Calculated properties

Formula & Symmetry & Case & Method & Remark & Result \\
\hline
gas-phase reaction TiCl(OMe)3 → Ti(OMe)3 + Cl & - & - & PBE0-D3(BJ) & - & interatomic distance from titanium to the chlorine atom of the leaving ligand in the reactant 2.241 Å; total WMBO to the leaving ligand 0.83; compliance-based force constant of the bond that breaks 212 N/m; q_Bader(LG), reactant (LG = leaving group) -0.65 e; electronic dissociation energy to unrelaxed fragments 469 kJ/mol \\
the transition state of the gas-phase protolysis TiCl4 + CH3OH → Ti(CH3O)Cl3 + HCl & - & singlet path & ωB97X-D3(BJ) & - & H···Cl separation in the nascent bond 1.48 Å; Mayer bond order of the forming H-Cl bond 0.60 \\
alpha-AlF3 & R-3c & Hf on Al's site & DD-RSH-CAM & this charge state isn't settled & shortest Hf–F separation, defect charge +1 1.96 Å; Hf displacement from the ideal lattice site, charge state +1 0.00 Å; shortest Hf–F separation, defect charge 0 2.03 Å; Hf displacement from the ideal lattice site, charge state 0 0.01 Å; shortest Hf–F separation, defect charge -1 1.92 Å; Hf displacement from the ideal lattice site, charge state -1 0.57 Å \\
elementary step *Ti(NH₃)Cl₃ → *Ti(HCl)(NH₂)Cl₂ on the N/Ti-terminated (100) surface of TiN & - & - & RPBE//rev-vdW-DF2 & further bonds break past the saddle & energy barrier for the surface reaction from the adsorbed initial state 1.58 eV \\
vacuum-separated Hf₀.₅Zr₀.₅O₂ (100) slab containing 6 cation planes and constructed from the non-centrosymmetric orthorhombic structure (space group Pca2_1) & - & polar axis along c, alternating Hf and Zr planes, 1 HCl adsorbed per 26 Å² surface cell on each side & r²SCAN on r²SCAN+rVV10 geometries & not checked against measurements; sensitive to the arrangement of H & vacuum level offset ΔE_vac (positive polar face minus negative polar face) -0.22 eV \\
L10 CdPd & - & - & r²SCAN + Boltzmann transport with electron-phonon scattering & this method missed its lab check on Hall coefficients for a constant mean free path; the functionals disagree on the Hall coefficient's sign & weak-field ordinary Hall coefficient at 295 K with the magnetic field along the a axis -0.372 ×10⁻¹⁰ m³/C; ordinary Hall resistivity per unit field ρH/B at 295 K for weak B along c (negative for electron-like conduction) 0.714 ×10⁻¹⁰ m³/C; directionally averaged low-field Hall coefficient R0 at T = 295 K -0.010 ×10⁻¹⁰ m³/C \\
pseudomorphic W on Mo(110) & - & - & RPBE & the same calculation in r2SCAN+rVV10 missed its lab check on wetting & differential formation energy per atom of monolayer 1, unstrained bulk metal reference (wetting if negative) 0.16 eV; energy change per atom on transferring metal from its unstrained bulk to monolayer 2 0.03 eV; energy change per atom on transferring metal from its unstrained bulk to monolayer 3 0.02 eV; Δγ = (EML/sub − E_sub − N E_bulk)/A 0.36 J/m2; binding energy per atom of the first monolayer relative to free atoms (positive = bound) 7.49 eV; burial energy per atom of the first monolayer, below the substrate's top layer -0.15 eV \\
amorphous Ga-Zn-O with Ga:Zn = 1:1 & - & O atom (bonded to 1 Ga and 3 Zn at 1.89 to 2.08 Å), defect-free, melt-quenched sample 1 & HSE06 on r²SCAN geometries & such values missed their lab check; a learned potential made the glass; the sign means little, as η is near 1 & ¹⁷O quadrupole coupling C_Q (eQV_zz/h) 3.21 MHz \\
Ta_Mo defect 4.1 Å beneath the Si-terminated (110) surface of Mo₃Si & - & - & r²SCAN+rVV10 on rescaled rev-vdW-DF2 geometries & the same calculation in rev-vdW-DF2 missed its lab check on pure metals & reaction energy ΔE for host + Ta(s) → Ta-substituted host + Mo(s) -0.22 eV \\
the transition state in the aqueous cleavage of the Y-O bond of Y(OH)2(H2O)-OY(OH)2(H2O) (a cluster model of Y2O3) by OH⁻ & - & 3 further explicit waters, etchant at 1 mol/L, hydrolysis; at this point: Y-O breaks & B3LYP-D4/C-PCM & - & Y–O distance to the leaving group 3.472 Å; abs(ν_imag) 91 cm⁻¹ \\
C vacancy close to the SiO₂/4H-SiC interface, SiO₂ covering both polar faces of the 4H-SiC & - & within the 4H-SiC layer, 3.8 Å from its Si-polar (0001) face adjoining SiO₂ at interface 1, site bonded to 4 Si & HSE06 hybrid DFT & one site in one model & net spin moment of the cell at charge +2 0.00 Bohr magnetons; d(Si–Si), shortest across the vacancy in the +2 charge state 3.27 Å \\
C54 TiSi2 & Fddd & Zn on Ti's site next to a vacancy of Ti, in the lowest form on its migration path & RPBE & not checked against measurements & relaxation volume ΔV_rel -1.4 Å³ \\
clean m-HfO₂(-111) & - & reaction Hf* + 4 iPrOH(g) → Hf vacancy holding 4 H + Hf(OiPr)4(g) at a top Hf atom (originally bonded to 6 O), 1.31 nm² supercell & ωB97M-V//r²SCAN+rVV10 & r2SCAN+rVV10 missed its lab check on which materials etch; the last uptake includes an O atom's return to its site & overall reaction energy per atom removed -0.58 eV \\
a-InGaZnO₄ cooled at a rate of 3 × 10¹² K/s & - & H atom (neighbours Zn at 1.65 Å (which has 3 O), Zn at 1.75 Å (5 O); nearest O at 2.69 and 2.70 Å) at an O vacancy holding two H (charge 0; as two H on metals; the missing O was bonded to 1 In, 1 Ga and 1 Zn; nearest metals Zn at 2.1 Å, In at 2.1 Å, Zn at 2.7 Å, Ga at 3.0 Å and Ga at 3.1 Å) & LAK on r²SCAN geometries & such values missed their lab check, which had only other elements; a learned potential made the glass & ²H quadrupole coupling C_Q (eQV_zz/h) -0.042 MHz; η (EFG) 0.79 \\
adsorbate-free Co (0001) facet & - & surface Co atom (bonded to 9 Co, and to Hf of the adsorbate; 0.1 Å below the adsorbate-free surface's top heavy atom) beside the adsorbed product of the step HfCl4 → HfCl3* + Cl*, coverage = 1.19/nm2 & r²SCAN on r²SCAN+rVV10 geometries & the product may have lower forms & ground-state Bader charge of Co -0.51 e; final-state partial charge on Co from Bader analysis, including the charge of the core hole -0.51 e; Co local magnetic moment (spin part, ground state) 1.37 Bohr magnetons; local spin moment ms(Co) with the core hole present 0.26 Bohr magnetons \\
amorphous SiO₂ film surface with an areal OH density of 4.1/nm² & - & reaction O-H* + CoCp(CO)2 → O-Co(CO)2* + CpH (CoCp(CO)2 = dicarbonyl(cyclopentadienyl)cobalt), surface cell area 1.45 nm² & r²SCAN+rVV10 & this method missed its lab check on barriers; a lower path may exist; one patch of a glass that a learned potential made; other bonds change too; the slab has a lower form & reaction barrier from the adsorbed state 2.10 eV; transition-state energy referenced to the reactants at infinite separation 1.12 eV \\